Computed values

Within r2SCAN+SOC, Ni3Pt in Pmm2 is found to have a magnetocrystalline energy of 0.17 meV per magnetic atom and an anisotropy field Ba of 6.6 T. Within r2SCAN, rubidium barium orthophosphate in Pnma (at T = 300 K) is found to have a heat-capacity-weighted anharmonic phonon linewidth as a percentage of frequency of 2.7. Al2CoMn in P4/mmm was studied in r2SCAN+SOC, where its MCA constant equals 0.85 MJ/m³, its magnetocrystalline energy equals 0.13 meV per magnetic atom, its anisotropy field Ba equals 4.5 T, its magnetic hardness parameter equals 2.17 and its upper limit of the energy product equals 45 kJ/m³. Within r2SCAN+rVV10, Cs3Ge2H4 in C2/c is found to have an electric field gradient Vzz at Ge of -10.9 ×10²¹ V/m², an electric field gradient asymmetry η at the germanium nucleus of 0.78, a Ge quadrupolar coupling constant CQ (absolute value) of 51.5 MHz and a highest zero-field quadrupole resonance frequency of the Ge nuclei of 8.15 MHz. Within r2SCAN, Sr8Pd2Pt in C2/m is found to have an electric field gradient Vzz at Pt of -8.10 ×10²¹ V/m² and an electric field gradient asymmetry η at the platinum nucleus of 0.37. B4Ca2Ir2Rh3 in Fmmm was studied in r2SCAN, where its electric field gradient Vzz at Ir equals 17.3 ×10²¹ V/m² and its electric field gradient asymmetry η at the iridium nucleus equals 0.14. Ni on V's site in Ca2V2O7 in C2/m was studied in HSE06, where its (+3/+2) CTL above the VBM equals 0.19 eV and its (+3/+2) CTL below the CBM equals 4.59 eV. Within r2SCAN, La5Cu in P4/mmm is found to have an electric field gradient asymmetry η at the copper nucleus of 0.00. Within r2SCAN with HSE06 band edges, Li_Mg in magnesium metaphosphate in C2/c (4c site (0.25, 0.25, 0), most favorable growth conditions for this defect) (remark: further charges may be stable) is found to have a defect formation energy with EF halfway between the VBM and CBM of -0.56 eV. AsO8Sc2V in I-4m2 was studied in r2SCAN, where its single-axis rms displacement u_rms (Sc, 0 K) equals 0.042 Å, its single-axis rms displacement u_rms (V, 0 K) equals 0.036 Å, its single-axis rms displacement u_rms (As, 0 K) equals 0.034 Å and its single-axis rms displacement u_rms (O, 0 K) equals 0.059 Å. ScNi4Au in F-43m was studied in r2SCAN, where its Curie temperature (Tc) equals 113 K. Within r2SCAN, zinc dihydroxide in P2_12_12_1 is found to have a single-axis rms displacement u_rms (Zn, 298 K) of 0.112 Å, a single-axis rms displacement u_rms (O, 298 K) of 0.117 Å and a single-axis rms displacement u_rms (H, 298 K) of 0.159 Å.